DFT results

CuSc3O6 (space group R3, #146); r²SCAN; density ρ: 4.39 g cm⁻³; E_hull (compound itself excluded from the hull): 98 meV atom⁻¹; cohesive energy Ec: 6.25 eV atom⁻¹
ordered In0.2Ga0.8N (space group P3m1, #156); r²SCAN; density ρ: 6.33 g cm⁻³; E_hull (compound itself excluded from the hull): 55 meV atom⁻¹; cohesive energy Ec: 4.26 eV atom⁻¹